Simulation summary

Mg$_2$InTaN$_4$ (space group I$\bar{4}$2m, No. 121) / r2SCAN meta-GGA / per-atom electron population of the occupied In(5s) states: 0.8 / normalized first moment of the occupied In 5s projected density of states about the VBM: -6.21 eV / per-atom electron population of the occupied In(5p) states: 1.1 / normalized first moment of the occupied In 5p projected density of states about the VBM: -2.71 eV / per-atom electron population of the occupied Ta(5d) states: 2.9 / normalized first moment of the occupied Ta 5d projected density of states about the VBM: -2.68 eV
LaAg$_2$PuO$_2$Se$_2$ (space group P4mm, No. 99) / r2SCAN meta-GGA / CBM effective mass: 2.70 m0
Zr2Zn3Al (space group Pmm2) / r2SCAN meta-GGA / interband imaginary permittivity ε″ at 0.5 eV: 34 / interband imaginary permittivity ε″ at 0.75 eV: 28 / interband imaginary permittivity ε″ at 1 eV: 24 / interband imaginary permittivity ε″ at 1.25 eV: 23 / interband imaginary permittivity ε″ at 1.5 eV: 20 / interband imaginary permittivity ε″ at 2 eV: 17
Sc$_6$As$_3$Se$_2$S (space group C2/m, No. 12) / r2SCAN meta-GGA / hyperbolic window width: 0.00 eV / mean interband ε″ (800–2500 nm): 2.9
CsCdPdF$_6$ (space group Imma, No. 74) / r2SCAN meta-GGA / energy separation to the next valence band of the same spin: 0.00 eV
YBi$_2$MnO$_6$ (space group P1, No. 1) / r2SCAN+U / V/N: 14.5 Å³/atom
HoScS$_3$ (space group Pnma, No. 62) / r2SCAN meta-GGA (remark: 4f levels left out) / distance to the convex hull: 9 meV/atom / D$_{calc}$: 4.82 g/cc
PbPa$_2$F$_{11}$ (space group Ibam, No. 72) / r2SCAN meta-GGA / Pb 6s PDOS at E$_F$ (states/eV/Pb atom): 0.00 / Pb 6p PDOS at E$_F$ (states/eV/Pb atom): 0.001 / Pa 6d PDOS at E$_F$ (states/eV/Pa atom): 0.016 / Pa 5f PDOS at E$_F$ (states/eV/Pa atom): 3.79 / F 2p PDOS at E$_F$ (states/eV/F atom): 0.013